Al7P2As5 in I-4m2, neutral P interstitial, 70-atom cell; DFT (LDA); net spin moment of the cell 1 μB; largest spin moment on one atom 0.529 μB
Nb2Sr2O7 in C2/m, no. 12; rMS-RPBEl (remark: doubtful: it includes the strain energy of another functional's geometry); energy of formation -2.81 eV/atom
TaRuB in Pmma, neutral B vacancy (9-fold site), 36-atom cell, from the pure elements; hybrid DFT (HSE06) (remark: doubtful: it includes the strain energy of another functional's geometry); defect formation energy 1.55 eV
Be2Zn2TeSe3 in Pm; DFT-PBEsol; hole mass (harmonic mean over directions) 0.323 m_e; shear modulus (Hill average) 35.42 GPa; Young's modulus (Hill average) 90.13 GPa; highest zone-centre vibration of the computed cell 502.5 cm⁻¹; energy of mixing from BeZnTe2 and BeZnSe2 in the Pmc21 structure 31.01 meV/atom; Poisson's ratio (Hill average) 0.272
Zn2CaSr3 (1 1 0) in P4mm, no. 99, 10.9 Å thick layer; DFT (r2SCAN); surface energy 0.50 J/m2
BaZn2InSn in P4/nmm, (100) surface, 4.6 Å film; r²SCAN+SOC; work function 3.48 eV
CmCdO2 in P4/mmm, no. 123; WC; largest spin moment on one atom 6.502 μB
Fe2Co2Ge in R-3m, (0001) surface, 12.4 Å film; r²SCAN+rVV10; net moment 1.74 μB/atom
Co2Fe7 (10-10) in P-3m1, no. 164, 6.9 Å thick layer; DFT (r2SCAN); density of states within about 0.2 eV of the Fermi level 0.584 states/eV per atom; spin polarisation near the Fermi level -53.21 %; largest spin moment on one atom 3.111 μB
Pb2CdSeTe2 in Imm2, (010) surface, 12.4 Å film; DFT-PBEsol; ionization energy 4.33 eV
VGe2O6 (0 0 1) in C2/c, no. 15, 7.8 Å thick layer; DFT (r2SCAN); surface energy 1.40 J/m2
TiO2-B, oxygen-site arsenic (site 2 of 4), 1-in-24 replacement; hybrid DFT (HSE06) (remark: doubtful: a label or description may not fit the structure that was computed); mean distance from the doped site to its 2 nearest neighbours 2.291 Å